crystal & space group & case & theory & remark & result \\
\hline
SrN$_{2}$O$_{6}$ & Pa-3 & La-for-Sr substitution (La$_\text{Sr}$), chemical potential limit: equilibrium with host decomposition phases & r²SCAN with HSE06 band edges & further charges may be stable & formation energy with the Fermi level at midgap 1.46 eV \\
Y$_{6}$C$_{2}$O & C2/m & - & r²SCAN+rVV10 & - & minimum Y–C interatomic distance 2.39 Å; minimum Y–O interatomic distance 2.45 Å \\